Simulation summary

MeSO3H adsorbed on bare Mo(110), non-dissociative adsorption, θ = 0.89 nm⁻²
functional: rev-vdW-DF2
remark: the same calculation in r2SCAN+rVV10 missed its lab check; at best metastable, as a reacted form is lower in r2SCAN+rVV10
adsorption energy, defined as E(adsorbate/surface) − E(surface) − E(free adsorbate): -0.99 eV

the reaction 3 Mo(C6H6)2(g) + 6 SiH2I2(g) → Mo3Si(s) + 6 C6H6(g) + SiI4(g) + 4 SiI2(g) + 6 H2(g)
functional: CCSD(T) with measured sublimation enthalpies and rev-vdW-DF2's formation energy of the solid
heat of reaction at 298 K (ΔH): -0.64 eV

Hf₀.₅Zr₀.₅O₂:Gd (Pca2₁, 6.25% cation-site substitution, 1.56% of O sites vacant for charge balance), (111)-oriented film at 0% biaxial strain, single Hf₁₅Zr₁₅Gd₂O₆₃ special quasirandom structure
functional: LDA
remark: not checked against measurements
mean static relative permittivity at constant strain: 23.1
static dielectric constant normal to the film at fixed strain: 22.9
mean electronic dielectric constant: 5.26
static k value along the long a-axis at fixed strain: 20.1
clamped static relative permittivity along b: 24.7
static k value along the polar c axis at fixed strain: 24.5

gaseous Al(vinyl), name: vinylaluminium
functional: binary-encounter-Bethe (BEB) theory on Hartree-Fock orbitals with an ωB97M-V threshold
remark: not checked against measurements
maximum total electron-impact ionization cross section: 8.90 Å²
peak position of the electron-impact ionization cross section: 57 eV

CH₃NH₂ on the Ni/Si-terminated (111) surface of NiSi
functional: r2SCAN+rVV10//rev-vdW-DF2
remark: the same calculation in rev-vdW-DF2 missed its lab check on binding energies
harmonic-oscillator adsorption free energy at 10 Pa, 200 °C: -0.42 eV
harmonic-oscillator adsorption free energy at 10 Pa, 300 °C: -0.17 eV
harmonic-oscillator adsorption free energy at 10 Pa, 400 °C: 0.07 eV

[MoCl(OH)₅]²⁻ in aqueous solution, spin-1 octahedral complex
functional: B3LYP-D4/C-PCM with 12 explicit outer waters
average Mo–Cl bond length: 2.549 Å
mean Mo–OH bond distance: 2.024 Å
count of donated hydrogen bonds to outer-sphere water: 4
number of hydrogen bonds donated to the solute by outer-shell water molecules: 11

HfBr4 adsorbed on hydroxylated α-Al2O3(0001), with 15.3 bridging OH per nm², coverage 0.73 per nm², intact
functional: r2SCAN+rVV10
min. d(Hf–O), adsorbate Hf to surface O: 2.21 Å
shortest H···Br hydrogen-bond distance (surface O-H donor): 2.29 Å
largest change in d(Br–Hf) from the free to the adsorbed molecule: 0.267 Å

amorphous In-Ga-Zn oxide (In:Ga:Zn = 1:3:6), O atom (of a hydroxyl; neighbours Zn at 1.97 Å (which has 4 O), In at 2.14 Å (5 O); H at 0.970 Å; 0.97 Å from the defect) at interstitial H (charge +1; as a hydroxyl; nearest metals Zn at 2.5 Å, Zn at 2.5 Å, In at 2.7 Å, Ga at 2.9 Å and Zn at 3.0 Å)
functional: LAK on r2SCAN geometries
remark: such values missed their lab check; a learned potential made the glass; the structure isn't a minimum in HSE06; the sign means little, as η is near 1
electric quadrupole coupling constant C_Q of the O-17 nucleus: -7.16 MHz
EFG asymmetry parameter η: 0.98